{"formula": "Ti2VTa2C5", "sg": "R-3m", "case": "+3% (0001) biaxial strain", "xc": "GGA-PBE", "length of lattice vector a [Å]": 3.184, "lattice constant c [Å]": 36.95, "volumetric mass density [g/cm³]": 8.731, "average distance from each atom to its closest neighbor [Å]": 2.201, "minimum first-shell coordination distance d_min of C [Å]": 2.165, "longest C bond length in the first coordination shell [Å]": 2.251}